LDA gives MgCdSn2P4 (I-4, No. 82) a hole mass (harmonic mean over directions) of 0.207 m_e.